Computed values

| Compound | Space group | System | Theory | Remark | Computed Eg^dir [eV] | measured |
|---|---|---|---|---|---|---|
| Mo4Se5S3 | Cm, No. 8 | +1% strain along [010], no Poisson relaxation | r2SCAN+D3(BJ) | - | 1.519 | - |
| ST12 germanium | - | - | revPBE | - | 0.305 | - |
| beta-trigermanium tetranitride | - | -4.5% (0001) biaxial strain | GLLB-SC | - | 4.149 | - |
| orthorhombic Ca2Si | Pnma | - | GGA-PBEsol | - | 0.145 | band gap = 0.9 eV (298 K) |
| BiSbSeTe2 | P21/m | +1.6% biaxial strain in the (010) plane | PBE+D3(BJ) | doubtful: the gap is so narrow that the bands may be crossed or inverted | 0.316 | - |
| CdZnO2 | R3m, No. 160 | -1% (0001) biaxial strain | PBEsol0 | - | 1.915 | - |
| GaAsP2Se6 | P21 | -1% biaxial strain in the (100) plane | PBE0@PBE | - | 1.578 | - |
| SrCaTi2O6 | P4/mmm, No. 123 | - | GGA-PBEsol | - | 2.156 | - |
| Ga2AlSb3 | P3m1, No. 156 | - | r2SCAN+D3(BJ) | - | 0.769 | - |
| CoCl3 | P3212 | on the lattice of CrCl3 | PBE0 | - | 4.010 | - |
| PbGePBr | Pmn21, No. 31 | - | GW (G0W0@PBE) | - | 1.320 | - |
| Ga2AlP3 | P63mc | - | mBJ | - | 2.486 | - |
| Ga5Al3Se8 | P3m1, No. 156 | - | PBE+D3(BJ) | - | 1.208 | - |
| InSc3O6 | Cm, No. 8 | - | r2SCAN+rVV10 | - | 4.137 | - |
| In4Se3S | Cm, No. 8 | -3% (100) biaxial strain | r2SCAN+D3(BJ) | - | 1.366 | - |
| TiSn3S4Se4 | P3m1, No. 156 | -1.5% (0001) biaxial strain | PBE+D3(BJ) | doubtful: the gap is so narrow that the bands may be crossed or inverted | 0.233 | - |